DFT results

Calculations on orthorhombic LaPdPt (Imma) with r2SCAN yield an interband part of Im ε(ω) at a photon energy of 0.5 eV of 48, an interband part of Im ε(ω) at a photon energy of 0.75 eV of 52, an interband part of Im ε(ω) at a photon energy of 1 eV of 51, an interband part of Im ε(ω) at a photon energy of 1.25 eV of 34, an interband part of Im ε(ω) at a photon energy of 1.5 eV of 26 and an interband part of Im ε(ω) at a photon energy of 2 eV of 22. Calculations on SrLaZn4 (Imm2) with r2SCAN yield an interband part of Im ε(ω) at a photon energy of 3 eV of 6.5 and an interband part of Im ε(ω) at a photon energy of 5 eV of 5.8. Calculations on orthorhombic Ca₃Zn₄Ga₄ (Immm) with r2SCAN yield an interband part of Im ε(ω) at a photon energy of 3 eV of 11 and an interband part of Im ε(ω) at a photon energy of 5 eV of 5.9. With r2SCAN, we obtain for Ti12Nb6Ir (R-3) an interband part of Im ε(ω) at a photon energy of 0.5 eV of 104, an interband part of Im ε(ω) at a photon energy of 0.75 eV of 73, an interband part of Im ε(ω) at a photon energy of 1 eV of 62, an interband part of Im ε(ω) at a photon energy of 1.25 eV of 53, an interband part of Im ε(ω) at a photon energy of 1.5 eV of 43 and an interband part of Im ε(ω) at a photon energy of 2 eV of 30. With r2SCAN, we obtain for tetragonal Ca₂Pd₅Zn₂Sb (P4/mbm) an interband part of Im ε(ω) at a photon energy of 0.5 eV of 40, an interband part of Im ε(ω) at a photon energy of 0.75 eV of 38, an interband part of Im ε(ω) at a photon energy of 1 eV of 34, an interband part of Im ε(ω) at a photon energy of 1.25 eV of 38, an interband part of Im ε(ω) at a photon energy of 1.5 eV of 32 and an interband part of Im ε(ω) at a photon energy of 2 eV of 17. With r2SCAN, we obtain for monoclinic Sr₂Ru₂CP₂ (C2/m) an interband part of Im ε(ω) at a photon energy of 3 eV of 9.3 and an interband part of Im ε(ω) at a photon energy of 5 eV of 6.7. With r2SCAN, we obtain for hexagonal SrPd₃In₂ (P6/mmm) an interband part of Im ε(ω) at a photon energy of 3 eV of 6.4 and an interband part of Im ε(ω) at a photon energy of 5 eV of 4.5. Calculations on hexagonal BaAu₂Ga₃ (P6/mmm) with r2SCAN yield an interband part of Im ε(ω) at a photon energy of 0.5 eV of 62, an interband part of Im ε(ω) at a photon energy of 0.75 eV of 40, an interband part of Im ε(ω) at a photon energy of 1 eV of 40, an interband part of Im ε(ω) at a photon energy of 1.25 eV of 30, an interband part of Im ε(ω) at a photon energy of 1.5 eV of 21 and an interband part of Im ε(ω) at a photon energy of 2 eV of 16. With r2SCAN, we obtain for orthorhombic La₃Ru₄P₄ (Immm) an interband part of Im ε(ω) at a photon energy of 3 eV of 15 and an interband part of Im ε(ω) at a photon energy of 5 eV of 8.7. Calculations on tetragonal SrSnS₂F (P4/nmm) with r2SCAN yield an interband part of Im ε(ω) at a photon energy of 0.5 eV of 1.5, an interband part of Im ε(ω) at a photon energy of 0.75 eV of 0.01, an interband part of Im ε(ω) at a photon energy of 1 eV of 0.25, an interband part of Im ε(ω) at a photon energy of 1.25 eV of 0.86, an interband part of Im ε(ω) at a photon energy of 1.5 eV of 1.6 and an interband part of Im ε(ω) at a photon energy of 2 eV of 4.7. With r2SCAN, we obtain for L11 PtCu (R-3m) an interband part of Im ε(ω) at a photon energy of 3 eV of 11 and an interband part of Im ε(ω) at a photon energy of 5 eV of 5.0. With r2SCAN, we obtain for rhombohedral Ca₃TiNb₃N₈ (R-3m) an interband part of Im ε(ω) at a photon energy of 3 eV of 9.5 and an interband part of Im ε(ω) at a photon energy of 5 eV of 5.5. With r2SCAN, we obtain for Ti3Ni2Zn3 (P-62m) an interband part of Im ε(ω) at a photon energy of 3 eV of 17 and an interband part of Im ε(ω) at a photon energy of 5 eV of 7.4. Calculations on La4S2Br3 (P-3m1) with r2SCAN+rVV10 yield an interband part of Im ε(ω) at a photon energy of 0.5 eV of 32, an interband part of Im ε(ω) at a photon energy of 0.75 eV of 18, an interband part of Im ε(ω) at a photon energy of 1 eV of 12, an interband part of Im ε(ω) at a photon energy of 1.25 eV of 9.0, an interband part of Im ε(ω) at a photon energy of 1.5 eV of 17 and an interband part of Im ε(ω) at a photon energy of 2 eV of 2.7. Calculations on tetragonal MgAu₅Ga (P4/mmm) with r2SCAN yield an interband part of Im ε(ω) at a photon energy of 0.5 eV of 53, an interband part of Im ε(ω) at a photon energy of 0.75 eV of 33, an interband part of Im ε(ω) at a photon energy of 1 eV of 29, an interband part of Im ε(ω) at a photon energy of 1.25 eV of 18, an interband part of Im ε(ω) at a photon energy of 1.5 eV of 12 and an interband part of Im ε(ω) at a photon energy of 2 eV of 7.6. Calculations on orthorhombic La₂PdPtGe₄ (Amm2) with r2SCAN yield an interband part of Im ε(ω) at a photon energy of 0.5 eV of 50, an interband part of Im ε(ω) at a photon energy of 0.75 eV of 45, an interband part of Im ε(ω) at a photon energy of 1 eV of 30, an interband part of Im ε(ω) at a photon energy of 1.25 eV of 18, an interband part of Im ε(ω) at a photon energy of 1.5 eV of 16 and an interband part of Im ε(ω) at a photon energy of 2 eV of 15. Calculations on hexagonal HfN (P6₃/mmc) with r2SCAN yield an interband part of Im ε(ω) at a photon energy of 3 eV of 7.9 and an interband part of Im ε(ω) at a photon energy of 5 eV of 6.6. Calculations on cubic CaLa₃Bi₄ (Pm-3m) with r2SCAN+rVV10 yield an interband part of Im ε(ω) at a photon energy of 0.5 eV of 16, an interband part of Im ε(ω) at a photon energy of 0.75 eV of 18, an interband part of Im ε(ω) at a photon energy of 1 eV of 12, an interband part of Im ε(ω) at a photon energy of 1.25 eV of 8.9, an interband part of Im ε(ω) at a photon energy of 1.5 eV of 7.4 and an interband part of Im ε(ω) at a photon energy of 2 eV of 7.6. With r2SCAN, we obtain for Y6MgS8 (Fm-3m) an interband part of Im ε(ω) at a photon energy of 3 eV of 0.34 and an interband part of Im ε(ω) at a photon energy of 5 eV of 6.5. With r2SCAN, we obtain for tetragonal Pt₅CuZn₄ (P4/mmm) an interband part of Im ε(ω) at a photon energy of 0.5 eV of 26, an interband part of Im ε(ω) at a photon energy of 0.75 eV of 21, an interband part of Im ε(ω) at a photon energy of 1 eV of 17, an interband part of Im ε(ω) at a photon energy of 1.25 eV of 14, an interband part of Im ε(ω) at a photon energy of 1.5 eV of 15 and an interband part of Im ε(ω) at a photon energy of 2 eV of 16. Calculations on Sc3Ni2Ag (P4/mmm) with r2SCAN yield an interband part of Im ε(ω) at a photon energy of 3 eV of 10 and an interband part of Im ε(ω) at a photon energy of 5 eV of 8.0. Calculations on tetragonal Y₂ScRh₃ (P4/mmm) with r2SCAN yield an interband part of Im ε(ω) at a photon energy of 0.5 eV of 79, an interband part of Im ε(ω) at a photon energy of 0.75 eV of 43, an interband part of Im ε(ω) at a photon energy of 1 eV of 33, an interband part of Im ε(ω) at a photon energy of 1.25 eV of 20, an interband part of Im ε(ω) at a photon energy of 1.5 eV of 14 and an interband part of Im ε(ω) at a photon energy of 2 eV of 9.3. With r2SCAN, we obtain for tetragonal CaNiSiN (P4/nmm) an interband part of Im ε(ω) at a photon energy of 3 eV of 6.4 and an interband part of Im ε(ω) at a photon energy of 5 eV of 6.2. With r2SCAN, we obtain for hexagonal SrTaGe₃ (P6₃/mmc) an interband part of Im ε(ω) at a photon energy of 0.5 eV of 20, an interband part of Im ε(ω) at a photon energy of 0.75 eV of 27, an interband part of Im ε(ω) at a photon energy of 1 eV of 31, an interband part of Im ε(ω) at a photon energy of 1.25 eV of 20, an interband part of Im ε(ω) at a photon energy of 1.5 eV of 23 and an interband part of Im ε(ω) at a photon energy of 2 eV of 21.